First-principles data

Al3N2As in I-4m2, Se substituting for As, under -0.75% of biaxial strain in the (001) plane (on the ordered crystal's own axes), 20% Se by r2SCAN → density of states within about 0.4 eV of the Fermi level 0.095 states/eV per atom
cubic TaCo<sub>4</sub>Cu in F-43m, Au<sub>Cu</sub> defect, 1/4 substitution by LDA → density of states within about 0.4 eV of the Fermi level 1.381 states/eV per atom, spin polarisation near the Fermi level -40.61 %, net spin moment of the cell 10.07 μB, largest spin moment on one atom 0.703 μB
VPt3 in Pm-3m, Zr substituting for Pt, 1 in 24 by SOGGA → density of states within about 0.4 eV of the Fermi level 1.040 states/eV per atom, spin polarisation near the Fermi level 58.50 %, net spin moment of the cell 12.66 μB, largest spin moment on one atom 1.519 μB
trigonal Ag<sub>2</sub>RhBr<sub>6</sub> in P-31m, neutral O<sub>i</sub> defect, supercell of 27 atoms by rVV10 → density of states within about 0.4 eV of the Fermi level 0.727 states/eV per atom